Within r2SCAN, YCoNi (P6̄m2) is found to have a cell volume per atom of 17 Å^3/atom. TiCoPdSn (I4̄m2) was studied in r2SCAN, where its principal EFG component V_zz at the Ti site equals 1.05 ×10²¹ V/m², its EFG asymmetry (Ti) equals 0.00, its unsigned quadrupole coupling constant (QCC) of Ti equals 6.26 MHz, its highest-frequency Ti NQR line equals 1.34 MHz, its principal EFG component V_zz at the Co site equals -1.30 ×10²¹ V/m² and its EFG asymmetry (Co) equals 0.00. Within r²SCAN+rVV10, TlTaOI₄ (C2) is found to have a principal EFG component V_zz at the Tl site of -2.89 ×10²¹ V/m², an EFG asymmetry (Tl) of 0.69, a principal EFG component V_zz at the Ta site of -62.2 ×10²¹ V/m², an EFG asymmetry (Ta) of 0.05, an unsigned quadrupole coupling constant (QCC) of Ta of 4767 MHz and a highest-frequency Ta NQR line of 1021 MHz. Fr₅Rb₃H₈ (R3̄m) was studied in r²SCAN+rVV10, where its principal EFG component V_zz at the Rb site equals -1.71 ×10²¹ V/m², its EFG asymmetry (Rb) equals 0.88, its unsigned quadrupole coupling constant (QCC) of Rb equals 5.51 MHz and its highest-frequency Rb NQR line equals 3.09 MHz. Ni₅Cu₂Zn₂ (C2/m) was studied in r2SCAN, where its shear modulus of elasticity equals 68.9 GPa, its elastic modulus (E) equals 183 GPa, its negative ratio of transverse to axial strain equals 0.33, its crystal density equals 9.13 g/cm^3, its hydrostatic bulk modulus equals 181 GPa and its Ranganathan–Ostoja-Starzewski anisotropy index equals 1.7. TaNi₆Zn₅ (Cmmm) was studied in r2SCAN, where its unscreened plasma energy of the conduction electrons equals 3.55 eV, its minimum unscreened plasma energy over polarizations equals 2.04 eV, its lowest plasmon frequency equals 15.28 eV, its −ε_1/ε_2 at 633 nm equals 0.12, its absorptance averaged over the solar spectrum in the opaque limit equals 40 % and its visible light transmission (VLT) through a 10 nm film equals 18 %. ZnGa₂Te₂S₂ (P1) was studied in r²SCAN+rVV10, where its C44 equals 40.7 GPa, its C55 equals 38.1 GPa, its C66 equals 34.9 GPa, its C14 equals 0.7 GPa, its C15 equals -1.5 GPa and its C16 equals -0.5 GPa. Within r2SCAN, Ca3Sn (P63/m) is found to have a Ca–Sn nearest-neighbor distance of 3.33 Å. C₆H₁₂MnN₈O₂ (C2/c) was studied in r²SCAN+rVV10, where its effective mass of electrons along the crystallographic c axis equals 3.5 m0 and its electron m* (∥ b) equals 4.2 m0. BiMgTi(PO₄)₃ (R3c) was studied in r2SCAN, where its principal EFG component V_zz at the Bi site equals 2.01 ×10²¹ V/m², its EFG asymmetry (Bi) equals 0.00, its unsigned quadrupole coupling constant (QCC) of Bi equals 20.5 MHz, its highest-frequency Bi NQR line equals 3.41 MHz, its principal EFG component V_zz at the Mg site equals -1.04 ×10²¹ V/m² and its EFG asymmetry (Mg) equals 0.00. Within r²SCAN+rVV10, LaInSb₂ (P4/mmm) is found to have a DOS at the Fermi level of 0.51 per eV per atom. Ta(PO4)2 (Pnma) was studied in r2SCAN, where its spin contribution to the total magnetic moment with SOC equals 1.00 μB per formula unit. HfZrGa (Fmmm) was studied in r2SCAN, where its C11 equals 199 GPa, its C12 equals 93.5 GPa, its C13 equals 81.2 GPa, its C22 equals 176 GPa, its C23 equals 68.7 GPa and its C33 equals 211 GPa. Within r2SCAN, Rb₂ThSi₃O₉ (P6₃/m) is found to have an average electron effective mass of 0.48 m0. Ti₄Zn₃Ga (Pmmm) was studied in r2SCAN, where its Ti–Zn nearest-neighbor distance equals 2.77 Å and its Ti–Ga nearest-neighbor distance equals 2.79 Å. PbMgNiF₆ (P3̄1c) was studied in r²SCAN+U, where its Pb 6s electron count per atom (filled states) equals 1.9, its occupied Pb 6s band center relative to the valence band maximum equals -4.45 eV, its Pb 6p electron count per atom (filled states) equals 0.6, its occupied Pb 6p band center relative to the valence band maximum equals -3.76 eV, its Ni 3d electron count per atom (filled states) equals 8.1 and its occupied Ni 3d band center relative to the valence band maximum equals -1.83 eV. NbNiRh₂ (P4/mmm) was studied in r2SCAN, where its cell volume per atom equals 14 Å^3/atom. Ca₉In₄N (I4/m) was studied in r2SCAN, where its interband part of Im ε(ω) at a photon energy of 0.5 eV equals 40, its interband part of Im ε(ω) at a photon energy of 0.75 eV equals 39, its interband part of Im ε(ω) at a photon energy of 1 eV equals 33, its interband part of Im ε(ω) at a photon energy of 1.25 eV equals 19, its interband part of Im ε(ω) at a photon energy of 1.5 eV equals 16 and its interband part of Im ε(ω) at a photon energy of 2 eV equals 8.1. Within r2SCAN, YPdPt4 (P-6m2) is found to have a CIE 1976 lightness of 83, a CIE a* of 0.00, a CIELAB yellow-blue coordinate b* of 3 and a C* of 3. TbOCl (P4/nmm) was studied in r2SCAN, where its mean Bader effective charge Q_B of Tb equals 2.17 e, its mean Bader effective charge Q_B of O equals -1.38 e and its mean Bader effective charge Q_B of Cl equals -0.79 e. Within HSE06, Cs₂TlRuI₆ (R3̄) is found to have a largest magnitude of the magnetisation integrated over one Ru-centred atomic sphere of 0.89 μB. Within r²SCAN+U, FeMoF₅ (C2/c) is found to have a Fe 3d electron count per atom (filled states) of 6.1, an occupied Fe 3d band center relative to the valence band maximum of -3.30 eV, a Mo 4d electron count per atom (filled states) of 3.8, an occupied Mo 4d band center relative to the valence band maximum of -3.20 eV, a F 2p electron count per atom (filled states) of 5.7 and an occupied F 2p band center relative to the valence band maximum of -5.29 eV. YRhBi₂ (I4/mmm) was studied in r²SCAN+rVV10, where its Fermi-level density of states g(E_F) in the presence of SOC equals 0.57 per eV per atom. Within r²SCAN+rVV10 shifted to the HSE06 gap, CdIn₂Cl₄ (Pbam) is found to have a refractive index n along [100] at λ = 589 nm of 2.25, a refractive index n_b at 589 nm of 2.25 and a refractive index at 589 nm for light polarized along c of 2.41. Li₂Nd₂Si₃ (Cmcm) was studied in r2SCAN, where its Nd 5d electron count per atom (filled states) equals 2.3, its neodymium 5d band centre (filled states only, Fermi level at zero) equals -2.25 eV, its Si 3p electron count per atom (filled states) equals 3.2 and its silicon 3p band centre (filled states only, Fermi level at zero) equals -2.44 eV. Ba3Sn2Sb4 (C2/m) was studied in r²SCAN+rVV10, where its ρλ along the worst axis equals 210 ×10⁻¹⁶ Ω m². Within r2SCAN, TiCrIr₆ (P6̄m2) is found to have a bulk elastic modulus of 308 GPa. BaCaLa₂Se₄ (P2/m) was studied in r²SCAN+rVV10, where its mean Bader effective charge Q_B of Ba equals 1.28 e, its mean Bader effective charge Q_B of Ca equals 1.47 e, its mean Bader effective charge Q_B of La equals 1.62 e and its mean Bader effective charge Q_B of Se equals -1.50 e. Cu₂Au₃Ge (P4/mmm) was studied in r2SCAN, where its Cu 3d electron count per atom (filled states) equals 9.8, its copper 3d band centre (filled states only, Fermi level at zero) equals -2.52 eV, its Au 5d electron count per atom (filled states) equals 9.7, its gold 5d band centre (filled states only, Fermi level at zero) equals -4.75 eV, its Ge 4s electron count per atom (filled states) equals 1.8 and its germanium 4s band centre (filled states only, Fermi level at zero) equals -7.68 eV. Within r²SCAN+U+rVV10, KPbMnBr5 (C2/c) is found to have an E_above_hull of 74 meV/atom, a crystal density of 4.08 g/cm^3 and an E_form (SOC) of -1.270 eV per atom. TlSnVI₆ (P312) was studied in HSE06, where its calculated energy band gap equals 0.6 eV. BaLu₂O₄ (Cmcm) was studied in HSE06, where its calculated direct band gap equals 4.43 eV, its calculated band gap with SOC equals 4.36 eV and its calculated smallest direct gap including spin–orbit coupling (SOC) equals 4.38 eV.